r2SCAN+rVV10 gives Zr2TiS6 in No. 162 (P-31m order with 33% unlike pairs) an energy measured from that of the P-31m ordering with an unlike-pair fraction of 67% of 3.628 meV/atom.
optPBE-vdW gives LiAgSi2 in No. 187 an elastic constant C44 of -4.17 GPa.
r2SCAN+D3(BJ) predicts that LuScH2ClI3 in No. 156 (remark: doubtful: two programs disagree under rVV10) has a hole effective mass (harmonic mean over directions) of 1.555 m_e.
PBEsol gives Ga8P7As in Fmm2 (remark: doubtful) an electron band mass of 0.40 m_e.
PET-OMat-S (machine-learned potential) gives FeCo4Cu3 in Pmmm (+1% biaxial strain in the (100) plane) a strain energy of 1.118 meV/atom and an average in-plane stress (tensile positive) of 1.459 GPa.
r2SCAN+D3(BJ) predicts that Pd3SeS5 in R3 has a D_calc of 5.796 g cm⁻³, an average nearest-neighbor distance of 2.405 angstrom, a unit cell dimension a of 6.209 angstrom, a c-axis lattice parameter of 14.38 angstrom and an average nearest-neighbor distance at the 6-coordinate Pd site of 2.413 angstrom.
r2SCAN predicts that KCuS in No. 63 has a hole effective mass (harmonic mean over directions) of 0.326 m_e.
r2SCAN+rVV10 gives SiI3F in No. 62 (at 4.5 GPa) a calculated bandgap of 3.10 eV.
MN15 gives NbZrTi2O8 in No. 89 a maximum local spin moment of 0.784 Bohr magnetons.
rev-vdW-DF2 gives Al4N2PAs in Pmm2 a cell volume per atom of 19.7 Å³ per atom.
LDA predicts that VAu5As in P4/mmm (remark: not the ground state) has a cell volume per atom of 17.4 Å³ per atom.
BEEF-vdW predicts that CeMgPO in R-3m has a net spin moment of 0.25 μB/atom.
r2SCAN gives AuCu2GaS4 in No. 121 (-2% biaxial strain in the (001) plane) a cell volume per atom of 18.9 Å³ per atom.
r2SCAN predicts that CaCu4In in No. 216 (+3% biaxial strain in the (110) plane) has a D_calc of 7.027 g cm⁻³, an average nearest-neighbor distance of 2.664 angstrom, a minimum first-shell distance around In of 2.928 angstrom, a maximum distance from In to its first-shell neighbors of 3.178 angstrom and an ε⊥ (normal to the (110) plane) of -2.222 %.
PET-OMat-S (machine-learned potential) predicts that KV2S2O in No. 123 (+1.6% biaxial strain in the (001) plane) has a cell volume per atom of 19.7 Å³ per atom.
MEAM (force field) gives Co7Al in No. 225 a cell volume per atom of 11.9 Å³ per atom.
MVS predicts that Mg2Co2Ga3 in No. 12 (+2% biaxial strain in the (001) plane) has a density of states N(E) averaged over approximately EF ± 0.2 eV of 0.574 states/eV per atom.
MACE-MPA-0 (machine-learned potential) predicts that Fe2Au6Li in C2/m has a frequency of the lowest Γ-point optical mode (negative values denote imaginary frequencies) of 49.02 cm⁻¹.
AK13 gives alpha-cristobalite GeO2 in P41212 (+2.4% biaxial strain in the (100) plane) an electron band mass of 0.66 m_e.
rVV10 predicts that TiNi2Zn in P4/mmm has a bulk modulus B of 144 GPa.
r2SCAN+D3(BJ) predicts that CuC2N3 in No. 63 (+2.4% shear strain between [001] and [100]) has a median ħω of optical transitions of 5.551 eV, a strain energy of -0.036 meV/atom and a shearing stress (τ) of 0.015 GPa.
PBEsol predicts that InAl3NAs3 in P3m1 (remark: doubtful: the cell is unstable against strain in DFT) has an elastic constant C11 of 65.61 GPa, an elastic constant C12 of 102.5 GPa, an elastic constant C13 of 49.31 GPa, an elastic constant C33 of 161.3 GPa and an elastic constant C44 of 27.55 GPa.
LDA gives K2InBr4Cl in I4mm (remark: doubtful: it includes the strain energy of another functional's geometry) an E_form of -1.55 eV atom⁻¹.
PET-MAD-S 1.6 (machine-learned potential) predicts that Zr2GeSb3 in P-4m2 has a shear modulus (VRH average) of 53.27 GPa, a Young's modulus (Voigt–Reuss–Hill average) of 132.2 GPa, an elastic constant C11 of 127.2 GPa, an elastic constant C12 of 68.10 GPa, an elastic constant C13 of 48.79 GPa and an elastic constant C33 of 182.7 GPa.